Calculated properties

| formula | symmetry | system | functional | remark | result |
|---|---|---|---|---|---|
| Ru | #225 | in uniaxial strain normal to (110), lateral lattice held | DFT-r2SCAN | run without spin, though a magnetic state lies lower at the highest stress; past the first instability in r2SCAN | lowest normal-mode frequency of a small supercell at tensile strain ε = 6% (centre-of-mass translations omitted, negative for an unstable mode) -2.27 THz; lowest normal-mode frequency of a small supercell at tensile strain ε = 12% (centre-of-mass translations omitted, negative for an unstable mode) -4.23 THz; lowest normal-mode frequency of a small supercell at tensile strain ε = 18% (centre-of-mass translations omitted, negative for an unstable mode) -5.06 THz |
| H atom transfer from adsorbed C2H5 to the Al-terminated NiAl(100) surface, leaving C2H4* | - | - | optB88-vdW//rev-vdW-DF2 | not checked against measurements | reaction energy with each species adsorbed separately -0.44 eV |
| α-Al2O3 | #167 | defect pair of a hydrogen interstitial defect and hafnium at the aluminum position, charge -1, spin 1/2, about C1 symmetry, nucleus: Hf with 1 H at 1.76 Å and 6 O at 2.07 to 2.21 Å, part of the defect and with the most spin | r2SCAN on HSE06 geometries | - | Voronoi atomic spin population ρ 0.574 electrons |
| initially bare amorphous HfO2, then modified (O replaced by 2 Cl: 7.5 per nm²) | - | recoil ejection of HfCl4 from the surface, kick along the outward normal to the group HfCl4 as a whole with ligands that it shared with its neighbours, which has 2 Hf-Cl and 1 Cl-Hf bonds to the surface and whose Hf lies 1.39 Å below the highest atom, 1.19 nm² cell at 0 K | HSE06 on r2SCAN geometries | not checked against measurements; a learned potential made the glass | energy cost of removing a neutral HfCl4 group with both fragment and surface held rigid 3.59 eV |
| OH-terminated SiO2(101) (α-cristobalite, single silanols, 4.9 OH nm⁻²) | - | etch step (*NH)Si(CH3)3 + HCl(g) → *NH2 + SiCl(CH3)3(g) (HCl breaking the last Si-N back bond), 1.63 nm² cell | r2SCAN+rVV10 | this method missed its lab check on barriers; a higher saddle may lie on the way; the saddle covers only a later part of the step | E_act (adsorbed reactants → TS) 1.09 eV; transition-state energy relative to the separated reactants 0.15 eV |
| F replacing N near the interface of SiO2 on the polar GaN surfaces | - | 3.2 Å into the GaN from interface 1, the Ga face, (0001), of GaN against SiO2 | HISS | one site in one model; shallow levels aren't counted | stable charge state q at EF = EV (GaN) 2 e; stable charge state at the CBM of GaN 0.00 e |
| (CH3)3CNH2 on CO/Mo(110) at a precoverage of 10.7 CO/nm² | - | 1.12 nm² cell | r2SCAN+rVV10//rev-vdW-DF2 | the same calculation in rev-vdW-DF2 missed its lab check on clean surfaces | binding energy to the surface (negative if bound) -0.40 eV |
| Sb at the coincidence interface of Cu(111) with Ru(0001) | - | one solute atom per 0.72 nm², matched at 13:12 surface cells, rotated by 16.1°, Ru strained by -2.7% and -2.7% | DFT-PBEsol | the same calculation in r2SCAN missed its lab check; an idealized interface, with no sites tried inside the Ru; the conductor would break within itself first | Rice-Wang change in work of separation per solute atom, solute on the Cu fracture surface (negative if embrittling) -1.32 eV |
| non-crystalline In–Ga–Zn oxide with [In]:[Ga]:[Zn] = 3:1:1 | - | O atom (bonded to 2 In and 2 Ga at 1.85 to 2.28 Å), defect-free, quenched sample 5 | HSE06 on r2SCAN geometries | such values missed their lab check; a learned potential made the glass | C_Q(¹⁷O) 2.32 MHz |
| (0001)-oriented wurtzite ZnO between short-circuited titanium-terminated TiC(111) electrodes | - | 8 cation planes thick, rock-salt TiC strained to fit the film, single domain, planes counted from the interface that the polarization points away from | r2SCAN+rVV10 | not checked against measurements; the electrode is strained by up to 5.7%; an interface reacted | mean Bader charge per cation in cation plane 1 1.23 e; mean Bader charge per cation in cation plane 2 1.24 e; mean Bader charge per cation in cation plane 3 1.26 e; mean Bader charge per cation in cation plane 4 1.26 e; mean Bader charge per cation in cation plane 5 1.26 e; mean Bader charge per cation in cation plane 6 1.27 e |
| zinc-blende GaAs | F-43m | Ga on As's site next to Zn on Ga's site, charge -1, atom: Zn with 3 As at 2.39 Å and 1 Ga at 3.07 Å, part of the defect | DFT-r2SCAN | - | ground-state partial charge on zinc from Bader analysis 0.49 e |
| rhombohedral MoS2 | - | erbium at the molybdenum position, with the pure elements as reservoirs | rev-vdW-DF2 with HSE06 band edges | the guest's 4f shell is frozen; not checked against measurements | formation energy (EF = Eg/2) 0.36 eV; equilibrium charge state for a mid-gap Fermi level -1 e |
| added nitrogen atom in amorphous Ru37Ta37N26 | - | mean over cells, no tunneling | RPBE + harmonic transition-state theory on rescaled r2SCAN geometries and vibrations | not checked against measurements; exchange with the host's own atoms wasn't searched, and may be easier; for H in metallic glasses such barriers are mostly above the measured ones; a learned potential made the glass; may be off by several orders of magnitude | common logarithm of the diffusion coefficient D (m² s⁻¹) at 25 °C -40.3; common logarithm of the diffusion coefficient D (m² s⁻¹) at 100 °C -33.5; common logarithm of the diffusion coefficient D (m² s⁻¹) at 400 °C -21.5 |
| amorphous In-Ga-O with In:Ga = 1:1 | - | In atom (bonded to 6 O; 3.88 Å from the defect) at an O vacancy (charge 0; the missing O was bonded to 3 In and 1 Ga; nearest metals In at 1.6 Å, In at 2.0 Å, Ga at 2.4 Å, In at 2.4 Å and In at 3.7 Å) | LAK on r2SCAN geometries | such values missed their lab check, which had only other elements; a learned potential made the glass | ¹¹⁵In C_Q -76 MHz |
| amorphous Ga-Zn-O with Ga:Zn = 2:1 | - | Ga atom (neighbours O at 1.91, 1.92, 2.11 and 2.17 Å; H at 1.54 Å; nearest metal Ga at 2.83 Å; 1.54 Å from the defect) at an O vacancy with one H 2.6 Å away (charge -1; as H on metal; the missing O was bonded to 3 Ga; the metals nearest to the vacant site are Ga at 1.4 Å, Ga at 1.6 Å, Ga at 2.2 Å, Ga at 3.4 Å and Zn at 3.4 Å) | DFT-r2SCAN | not checked against measurements; a learned potential made the glass; metals trap two of the electrons; without the cell's charged background, about 0.2 eV higher per unit of positive charge; with the core hole its sign may differ | Ga 1s binding energy shift without final-state effects, relative to the Ga average in the defect-free film 0.20 eV; initial-state Ga 1s core-level shift (CLS) from the same atom's binding energy in the pristine structure -0.55 eV |
| reaction Mo(N(CH3)2)* → Mo* + N(CH3)2* on Mo/Si-terminated tetragonal MoSi2(110) | - | - | RPBE//rev-vdW-DF2 | this method puts whole depositions too far uphill | reaction energy with each species adsorbed separately 0.91 eV |
| vacant O site near the interface of orthorhombic-phase HfO2(100) on amorphous Al2O3 | - | 3.9 Å into the amorphous Al2O3 from interface 2, at a site bonded to 3 Al, Fermi level at the VBM of orthorhombic HfO2, against O2 molecules | HISS | one site in one model; not checked against measurements | E_f (q = +1) 2.68 eV; E_f (q = 0) 6.91 eV |
| ordered Hf0.5Zr0.5O2 | #65 | platinum at the zirconium position | DD-RSH-CAM | - | Pt–O nearest-neighbour bond length for charge +2 1.96 Å; platinum displacement from the lattice site in the +2 charge state 0.06 Å; Pt–O nearest-neighbour bond length for charge 0 2.02 Å; platinum displacement from the lattice site in the 0 charge state 0.01 Å; Pt–O nearest-neighbour bond length for charge -1 2.05 Å; platinum displacement from the lattice site in the -1 charge state 0.00 Å |
| reaction Ir(EtCp)(cod)* → Ir(cyclo[CCH2CH2CHCHCH2CH2CH])(EtCp)* + H* on Ir(211) precovered with 5.5 H per nm² | - | 1.82 nm² cell, cod: 1,5-cyclooctadiene | rev-vdW-DF2 | this method missed its lab check on clean surfaces' barriers; the barrier may be far too high, as the path may not begin at the reactant's lowest pose; the clean surface was searched harder than the layer | coverage-induced shift of the transition-state energy from its clean-surface value, both relative to the gas phase 1.80 eV |
| unmodified RuO2 (110) surface | - | ordered monolayer of the amine C8H19N (R-NH2 → RNH2*, R = octyl), 5.1 molecules per nm², 2 per cell | optB88-vdW on rev-vdW-DF2 geometries | not checked against measurements; r2SCAN+rVV10's magnetism here may be an artefact; without spin, though the layer may be magnetic | reaction energy per molecule relative to the uncoated surface and gas-phase molecules (negative = favorable) -2.28 eV |
| gaseous GeCl(OH)3 | - | name: chlorotrihydroxygermane | binary-encounter-Bethe (BEB) theory on G0W0 levels//ωB97X-D3(BJ) | not checked against measurements | E(σ_max) for electron-impact ionization 84 eV |
| C on Si's site near the interface of nitrided SiO2 on the polar faces of 4H-SiC | - | 0.9 Å into the amorphous SiO2 from interface 2, the C face, (000-1), of 4H-SiC against nitrided SiO2, at a site bonded to 1 C + 3 O | DFT-HSE06 | one site in one model; one charge is only metastable; includes a wider rearrangement of the stack; its depth differs with its charge; this method missed its lab check | trap energy ET − EV for the +1/0 transition, with EV of 4H-SiC -0.52 eV; +1/0 transition level below the CBM of 4H-SiC 3.66 eV; (+1/0) charge transition level above the a-SiO2 VBM 1.75 eV; conduction band minimum of amorphous SiO2 minus the (+1/0) charge transition level 5.72 eV; trap energy ET − EV for the 0/-1 transition, with EV of 4H-SiC 4.49 eV; 0/-1 transition level below the CBM of 4H-SiC -1.36 eV |
| cubic InP | #216 | silver at the indium position, net spin 1 μB at charge -1 and 0 μB at charge -2 | r2SCAN + one-dimensional multiphonon theory with HSE06 coupling | other routes probably dominate; such values missed their lab check badly, and real capture can be far faster | electron-capture cross section of the -1 charge state at 300 K, direct multiphonon process 1.5e-21 cm² |
| monoclinic ZrO2 | - | defect pair of nitrogen at the oxygen position and gallium at the zirconium position, in its lowest form at each charge | DFT-HSE06 | not checked against measurements | transition level ε(3+/2+) measured from the VBM 1.50 eV; d(ET − EV)/dp, +3/+2 level -23 meV/GPa; pressure dependence of the (+3/+2) level depth below EC, d(EC − ET)/dP 19 meV/GPa |